Calculations on a free-standing (101) slab of polar orthorhombic (Pca21) HfO2 with 8 cation layers (1 by 2 cell, polar axis c, positive face takes up 3 OH⁻ and negative face an equal number of H⁺ per 73 Å² cell) with r2SCAN on r2SCAN+rVV10 geometries (remark: not checked against measurements; sensitive to the arrangement of H) yield a vacuum level (VL) offset of the +P face with respect to the −P face of 0.83 eV.
With LDA on r2SCAN+rVV10 geometries, we obtain for a free-standing (100) film of 6 cation layers cut from polar orthorhombic (Pca21) Hf0.5Zr0.5O2 (polar axis c, Hf and Zr in alternate planes, with 4 H2O taken up on each face per 26 Å² cell) (remark: not checked against measurements; some molecules are loosely bound and turn easily; sensitive to the arrangement of H) a vacuum level (VL) offset of the +P face with respect to the −P face of -0.25 eV.